Task: estimate the PBEsol result for the band of the Si-N stretch of NH2 bonded to Hf and Si (one mode per cell) at the reacting site after the step N-H* + Hf(NEtMe)4 → N-Hf(NEtMe)3* + HNEtMe on (101)-oriented alpha-cristobalite SiO2 with 4.9 surface NH2 sites per nm² (1.6 nm² supercell) (remark: such values missed their lab check in r2SCAN+rVV10; one of several forms of this termination; the product may have lower forms; less sure, as it couples to atoms that were held).
Answer: harmonic frequency 783 cm^-1